Simulation summary

We ran RPBE//rev-vdW-DF2 on the surface reaction N2H4(ads) → 2 NH2(ads) on Ru(0001) with NH preadsorbed at a coverage of 5.9 nm⁻² (periodic surface cell of 1.02 square nanometres) (remark: not checked against measurements; the layer rearranges into a lower form than its reference) and found that its reaction energy E_rxn, non-interacting separate adsorbates is -1.65 eV.
We ran RPBE//rev-vdW-DF2 on the reaction Al(CH3)2* + RhCl3* → Al(CH3)2Cl* + RhCl2* on Rh(111) (remark: this method puts whole depositions too far uphill) and found that its reaction energy E_rxn, non-interacting separate adsorbates is -0.05 eV.
We ran RPBE//rev-vdW-DF2 on the reaction Ni(tmeda)Cl2* + Si* → Ni(tmeda)Cl* + SiCl* on Ni/Si-terminated NiSi(111) (tmeda: tetramethylethylenediamine) (remark: this method puts whole depositions too far uphill) and found that its reaction energy E_rxn, non-interacting separate adsorbates is -1.49 eV.
When the H-transfer step from adsorbed CH3C(CH2)CH3 to the Mo(111) surface, CH3C(CH2)CH3* → CH3C(CH2)CH2* + H* is calculated with optB88-vdW//rev-vdW-DF2 (remark: not checked against measurements), the reaction energy E_rxn, non-interacting separate adsorbates is -0.41 eV.
We ran rev-vdW-DF2//r2SCAN+rVV10 on the reaction H* + H* → H2(g) (recombinative desorption) at neighbouring atoms of two dimers in one row (Ge-H and Ge-H) on otherwise unpassivated Si(001)-(2×1) (2.36 nm² simulation cell) (remark: not checked against measurements; a state with two lone dangling bonds may have a lower, spin-polarized form) and found that its reaction energy to the separated products is 0.68 eV, its reaction energy ΔE before by-product desorption, products adsorbed is 0.61 eV and its product desorption energy is 0.07 eV.
When the reaction Mo(N(CH3)2)2* + H* → Mo(N(CH3)2)* + HN(CH3)2* on Si-terminated hexagonal MoSi2(10-11) is calculated with rev-vdW-DF2 (remark: this method puts whole depositions too far uphill), the reaction energy E_rxn, non-interacting separate adsorbates is 0.02 eV.
When the reaction Hf(NMe2)4 → C8H23HfN4* + H* (by C-H scission; Hf(NMe2)4 = tetrakis(dimethylamido)hafnium) at a full inhibitor layer of butanal (bound by butanal → C4H7O* + H*; 3.8 per nm²), less one molecule per cell, on bare C54-TiSi2(001) (1.57 nm² cell) is calculated with r2SCAN+rVV10 (remark: not checked against measurements; a product has no bond to the surface, and might desorb; the inhibitors move aside, over an unknown barrier; the slab has a lower form), the ΔE_r for forming the adsorbed products from the non-interacting reactants is 0.13 eV.
When the reaction O-H* + Si2Cl6 → O-Si(SiCl3)Cl2* + HCl on methylated amorphous SiO2 with 2.8 × 10¹⁴ Si-CH3/cm² and 1.4 × 10¹⁴ OH/cm² (SiOCH model) (1.45 nm² periodic slab model) is calculated with rev-vdW-DF2//r2SCAN+rVV10 (remark: not checked against measurements; one patch of a glass that a learned potential made; the slab may have a lower form), the ΔE_r for forming the adsorbed products from the non-interacting reactants is -0.67 eV, the ΔE, separated reactants → separated products is -0.55 eV and the by-product desorption energy is 0.12 eV.
When the reaction RuO4 → RuO3* + O* at a full inhibitor layer of HCOOH (bound by HCOOH → CHO2* + ½ H2; 5.6 per nm²) on bare TiN(100) surface (1.78 nm² periodic slab model) is calculated with rev-vdW-DF2//r2SCAN+rVV10 (remark: not checked against measurements; a product has no bond to the surface, and might desorb), the ΔE_r for forming the adsorbed products from the non-interacting reactants is 0.21 eV.
We ran rev-vdW-DF2//r2SCAN+rVV10 on the reaction Si-H* + B2H6 → Si-B2H5* + H2 (ligand exchange on a hydrogen-ended surface) on H-covered Si(100)-(2×1) at 1 ML (one H per dimer atom) (1.18 nm² simulation cell) (remark: not checked against measurements; other bonds change too) and found that its energy of reaction between isolated reactants and isolated products is -0.05 eV, its pre-desorption reaction energy, from separated reactants to adsorbed products is -0.10 eV and its product desorption energy is 0.05 eV.
When the reaction BuSH → SBu* + H* (by S-H scission; BuSH = butanethiol) on bare (111) face of copper (0.88 nm² periodic slab model) is calculated with optB88-vdW//r2SCAN+rVV10 (remark: not checked against measurements), the energy change from isolated reactants to adsorbed products, surface annealed is -1.44 eV.
We ran optB88-vdW//rev-vdW-DF2 on the H-transfer step from adsorbed CH2CHCH2 to the Ir(211) surface, CH2CHCH2* → CH2CCH2* + H* (remark: not checked against measurements) and found that its reaction energy E_rxn, non-interacting separate adsorbates is 0.20 eV.
When the reaction TaF5* → TaF4* + F* on Si-terminated TaSi2(10-12) is calculated with r2SCAN+rVV10//rev-vdW-DF2 (remark: this method puts whole depositions too far uphill), the reaction energy E_rxn, non-interacting separate adsorbates is -0.37 eV.
When the reaction Al(C2H5)2* + RhCl3* → Al(C2H5)2Cl* + RhCl2* on Al/Rh-terminated RhAl(110) is calculated with r2SCAN+rVV10//rev-vdW-DF2 (remark: this method puts whole depositions too far uphill), the reaction energy E_rxn, non-interacting separate adsorbates is -0.88 eV.
When the H-transfer step from adsorbed SiHCl3 to the W(110) surface, SiHCl3* → SiCl3* + H* is calculated with RPBE//rev-vdW-DF2 (remark: not checked against measurements), the reaction energy E_rxn, non-interacting separate adsorbates is -2.24 eV.
We ran rev-vdW-DF2 on r2SCAN+rVV10 geometries on the reaction Al-O + H2O → Al-OH + H-O of one molecule with one Al-O bond in amorphous phase of Al2O3 (one typical bond, r = 1.79 Å, θ(Al–O–Al) = 125°/134° to it, nearest neighbors of attacked Al: 4 O, of leaving O: 3 Al) (remark: the same calculation in r2SCAN+rVV10 missed its lab check on reaction energies; a learned potential made the glass; other bonds change too; the search is unsure in glasses with a metal; the attacked bond doesn't fully break) and found that its energy of the product minus that of the free molecule plus the empty glass is 0.70 eV.